Simulation summary

r2SCAN+U predicts that monoclinic Li<sub>3</sub>Mg<sub>2</sub>UO<sub>6</sub> in C2/m has a hole effective mass at 2° from the c axis of 25 m_0.
r2SCAN+rVV10 predicts that monoclinic Cs<sub>2</sub>Li<sub>2</sub>BaBr<sub>6</sub> in C2/m has a m*<sub>h</sub>,b of 1.3 m_0 and a hole effective mass at 12° from the c axis of 6.1 m_0.
r2SCAN+rVV10 gives tetragonal Fr<sub>2</sub>CdBr<sub>2</sub>Cl<sub>2</sub> in I4/mmm an effective hole mass parallel to the ab plane of 2.9 m_0 and a c-axis hole mass m<sub>h</sub>,c of 8.5 m_0.
r2SCAN+rVV10 predicts that monoclinic LiCl<sub>3</sub> in P2<sub>1</sub>/m has a m*<sub>h</sub>,b of 1.2 m_0 and a hole effective mass at 22° from the normal to the bc plane of 5.9 m_0.
r2SCAN+rVV10 gives tetragonal AgMn<sub>2</sub>InTe<sub>4</sub> in I-42m an effective hole mass parallel to the ab plane of 1.7 m_0 and a c-axis hole mass m<sub>h</sub>,c of 1.5 m_0.
r2SCAN+rVV10 gives Na3Ce3PaS8 in R-3m an effective hole mass parallel to the ab plane of 19 m_0.
r2SCAN+rVV10 gives orthorhombic H<sub>4</sub>N<sub>2</sub>SO<sub>2</sub> in Fdd2 a m*<sub>h</sub>,b of 2.3 m_0, an effective hole mass parallel to a of 7.0 m_0 and a c-axis hole mass m<sub>h</sub>,c of 12 m_0.
r2SCAN+rVV10 gives monoclinic C<sub>13</sub>H<sub>9</sub>BrN<sub>2</sub>O<sub>2</sub> in P2<sub>1</sub> a m*<sub>h</sub>,b of 4.4 m_0 and an effective hole mass parallel to a of 7.9 m_0.
DFT (r2SCAN) gives Na2LiAlP2 in Cmce an effective hole mass parallel to a of 0.54 m_0, a c-axis hole mass m<sub>h</sub>,c of 0.64 m_0 and a m*<sub>h</sub>,b of 4.0 m_0.
DFT (r2SCAN) predicts that tetragonal Ra<sub>2</sub>ScO<sub>3</sub>F in I4mm has an effective hole mass parallel to the ab plane of 2.2 m_0 and a c-axis hole mass m<sub>h</sub>,c of 22 m_0.
r2SCAN+rVV10 predicts that tetragonal (XeF<sub>2</sub>)(IF<sub>5</sub>) in I4/m has an effective hole mass parallel to the ab plane of 3.0 m_0 and a c-axis hole mass m<sub>h</sub>,c of 3.1 m_0.
DFT (r2SCAN) gives rhombohedral LiAuF<sub>2</sub> in R-3m an effective hole mass parallel to the ab plane of 0.52 m_0 and a c-axis hole mass m<sub>h</sub>,c of 3.1 m_0.
r2SCAN+U predicts that Fe2(TeO3)3 in Pnma has a m*<sub>h</sub>,b of 2.4 m_0, a c-axis hole mass m<sub>h</sub>,c of 2.8 m_0 and an effective hole mass parallel to a of 4.9 m_0.
DFT (r2SCAN) gives orthorhombic SrAg<sub>2</sub>SnS<sub>4</sub> in I222 a m*<sub>h</sub>,b of 0.34 m_0, an effective hole mass parallel to a of 0.37 m_0 and a c-axis hole mass m<sub>h</sub>,c of 1.0 m_0.
r2SCAN+rVV10 gives Gd2Ag2TeSe3 in Cm an effective hole mass m<sub>h</sub> parallel to [101] of 0.45 m_0, a m*<sub>h</sub>,b of 0.54 m_0 and a hole effective mass at 22° from the c axis of 0.57 m_0.
r2SCAN+U predicts that monoclinic MnP<sub>3</sub>O<sub>9</sub> (manganese tris(metaphosphate)) in Cc has a m*<sub>h</sub>,b of 4.4 m_0, a hole effective mass at 12° from the normal to the bc plane of 5.5 m_0 and a hole effective mass at 12° from the c axis of 24 m_0.
DFT (r2SCAN) gives GdCdTiSbO7 in Imma a m*<sub>h</sub>,b of 1.8 m_0, an effective hole mass parallel to a of 4.6 m_0 and a c-axis hole mass m<sub>h</sub>,c of 7.3 m_0.
DFT (r2SCAN) gives tetragonal ErPaV<sub>2</sub>O<sub>8</sub> in I-4 an effective hole mass parallel to the ab plane of 7.4 m_0 and a c-axis hole mass m<sub>h</sub>,c of 2.3 m_0.
r2SCAN+rVV10 gives orthorhombic Rb<sub>2</sub>PbCl<sub>4</sub> in Pbam a m*<sub>h</sub>,b of 1.0 m_0, a c-axis hole mass m<sub>h</sub>,c of 2.4 m_0 and an effective hole mass parallel to a of 3.0 m_0.
r2SCAN+rVV10 predicts that triclinic C<sub>8</sub>H<sub>6</sub>CrO<sub>4</sub> in P-1 has a hole effective mass at 16° from [101] of 25 m_0.
DFT (r2SCAN) gives orthorhombic CuSbOSe in Aem2 a m*<sub>h</sub>,b of 0.65 m_0, a c-axis hole mass m<sub>h</sub>,c of 1.4 m_0 and an effective hole mass parallel to a of 2.2 m_0.
r2SCAN+rVV10 gives orthorhombic Rb<sub>2</sub>PdBr<sub>3</sub>F in Amm2 an effective hole mass parallel to a of 1.5 m_0, a m*<sub>h</sub>,b of 23 m_0 and a c-axis hole mass m<sub>h</sub>,c of 45 m_0.
r2SCAN+rVV10 gives monoclinic C<sub>8</sub>H<sub>12</sub>Li<sub>2</sub>N<sub>2</sub>O<sub>13</sub> in P2<sub>1</sub>/m a hole effective mass at 6° from [101] of 7.0 m_0, a hole effective mass at 22° from [10−1] of 20 m_0 and a m*<sub>h</sub>,b of 23 m_0.
r2SCAN+rVV10 predicts that Rb6MnS4 in P63mc has an effective hole mass parallel to the ab plane of 44 m_0 and a c-axis hole mass m<sub>h</sub>,c of 5.0 m_0.